Calculated properties

Q: What does DFT-HSE06 give for YCo4Ga (space group F-43m)?
A: The lowest optical phonon at the zone centre (negative if imaginary) is 109.3 cm⁻¹.

Task: estimate the DFT-r2SCAN result for zinc molybdenum oxide (space group #88) (4 GPa).
Answer: lowest optical phonon at the zone centre (negative if imaginary) -42.03 cm⁻¹

Q: What does HSE12 give for AgSn2 (space group #140)?
A: The lowest optical phonon at the zone centre (negative if imaginary) is 34.45 cm⁻¹.

Task: estimate the DFT-PBEsol result for Ga6P3AsSb2 (space group #156).
Answer: lowest optical phonon at the zone centre (negative if imaginary) 33.89 cm⁻¹, mean lattice thermal conductivity at 300 K 16.29 W/(m K), lattice thermal conductivity across the c axis at 300 K 19.70 W/(m K) and mean lattice thermal conductivity at 300 K with a single isotope of each element 16.66 W/(m K)

Q: What does MACE-MPA-0 (machine-learned potential) give for TaWCN (space group #31) (remark: doubtful: it relaxed to a cell whose proportions differ from the given one's by over 8%)?
A: The lowest optical phonon at the zone centre (negative if imaginary) is 55.48 cm⁻¹.

Task: estimate the MACE-MPA-0 (machine-learned potential) result for Ba4AlGa3O10 (space group Fmm2).
Answer: lowest optical phonon at the zone centre (negative if imaginary) -185.5 cm⁻¹

Task: estimate the SevenNet-0 (machine-learned potential) result for ordered Cd0.25Zn0.75S0.75Se0.25 (space group #160).
Answer: lowest optical phonon at the zone centre (negative if imaginary) 42.29 cm⁻¹

Q: What does DFT-HSE06 give for Ca3AgIn2 (space group P4/mmm)?
A: The lowest optical phonon at the zone centre (negative if imaginary) is 57.36 cm⁻¹.

Task: estimate the r2SCAN+rVV10 result for CuSnSeS2 (space group C2/m).
Answer: lowest optical phonon at the zone centre (negative if imaginary) 41.82 cm⁻¹

Q: What does MACE-MPA-0 (machine-learned potential) give for YNb2Ni2 (space group #139)?
A: The lowest optical phonon at the zone centre (negative if imaginary) is 52.86 cm⁻¹.

Q: What does DFT (LDA) give for ordered Si0.1Ge0.9 (space group #119)?
A: The lowest optical phonon at the zone centre (negative if imaginary) is 65.05 cm⁻¹.

Q: What does DFT-PBEsol give for Ni3PdGa8 (space group #221)?
A: The lowest optical phonon at the zone centre (negative if imaginary) is 101.6 cm⁻¹.